Calculated properties

DD-RSH-CAM gives an As substitutional on Se (As_Se) (3-fold site) in monoclinic Bi2Se3O10 (space group C2/c) (1 of 6 replaced) a calculated highest occupied to lowest unoccupied eigenvalue gap of 3.640 eV, a M_tot per cell of 1 μB and a maximum site-projected spin moment of 0.171 μB.
HSE gives a neutral In-on-Sb antisite (next to 2 Ga and 2 In) in InGaAsSb (space group Cm) (36-atom cell) a calculated highest occupied to lowest unoccupied eigenvalue gap of 0.149 eV.
GGA-PBEsol gives a neutral vacant Te site (Va_Te) (next to 1 Bi, 3 In and 2 Sb) in monoclinic In2BiSbTe4 (space group P2/m) (32 atoms per supercell) a calculated highest occupied to lowest unoccupied eigenvalue gap of 0.000 eV.
BEEF-vdW predicts that a Bi substitutional on Te (Bi_Te) in tetragonal Hg4S2SeTe (space group I-42m) (1 of 4 replaced) has a calculated highest occupied to lowest unoccupied eigenvalue gap of 0.000 eV.
AM05 predicts that a Nb substitutional on Mo (Nb_Mo) in wolframite-type nickel molybdate (space group P2/c) (1 of 4 replaced) has a calculated highest occupied to lowest unoccupied eigenvalue gap of 0.000 eV.
HSE gives a neutral vacant O site (Va_O) in rhombohedral H6Cu3NiO6Cl2 (space group R-3m) (36 atoms per supercell) a calculated highest occupied to lowest unoccupied eigenvalue gap of 1.575 eV, a M_tot per cell of 8 μB and a maximum site-projected spin moment of 1.747 μB.
GGA-PBEsol gives a neutral O vacancy (site 5 of 6) in ZnBiO3 (space group P-1) (40-atom cell) a calculated highest occupied to lowest unoccupied eigenvalue gap of 0.976 eV.
rVV10 predicts that an As substitutional on S (As_S) (next to 2 Hf and 1 Sn) in monoclinic hafnium tin sulfide (HfSnS4) (space group C2/m) (1 of 24 replaced) (remark: doubtful: the moment doesn't fit the electron count, so bands are partly filled on this k-mesh) has a calculated highest occupied to lowest unoccupied eigenvalue gap of 0.000 eV.
r2SCAN+rVV10+SOC predicts that a neutral H vacancy in BaGaGeH (space group P3m1) (36-atom cell) has a calculated highest occupied to lowest unoccupied eigenvalue gap of 0.000 eV.
r2SCAN+D3(BJ) gives monoclinic Hf4S2Se5Te (space group Pm) a calculated highest occupied to lowest unoccupied eigenvalue gap of 0.138 eV.
DD-RSH-CAM predicts that W substituting for Ta in K3Ta2BiO9 (space group P-3m1) (1 in 4) has a calculated highest occupied to lowest unoccupied eigenvalue gap of 1.300 eV, a M_tot per cell of 0.999 μB and a maximum site-projected spin moment of 0.262 μB.
r²SCAN gives Sc6Cu2O (space group P21/c) a calculated highest occupied to lowest unoccupied eigenvalue gap of 0.000 eV.
HSE12s gives a Pt substitutional on Ca (Pt_Ca) in cubic pyrochlore calcium pyrotantalate (1 of 8 replaced) a calculated highest occupied to lowest unoccupied eigenvalue gap of 2.304 eV, a M_tot per cell of 2 μB and a maximum site-projected spin moment of 1.498 μB.
r²SCAN gives a neutral As vacancy in CuIn3As2Se2 (space group P-4m2) (32-atom cell) a calculated highest occupied to lowest unoccupied eigenvalue gap of 0.000 eV.
HSE gives Zn substituting for Pd (site 2 of 5) in PtPd12Sn3 (space group P4/mmm) (1 in 24) a calculated highest occupied to lowest unoccupied eigenvalue gap of 0.000 eV.
HSE gives a Fe substitutional on Nb (Fe_Nb) in cubic double perovskite strontium aluminum niobate (1 of 4 replaced) a calculated highest occupied to lowest unoccupied eigenvalue gap of 1.827 eV, a M_tot per cell of 3 μB and a maximum site-projected spin moment of 2.886 μB.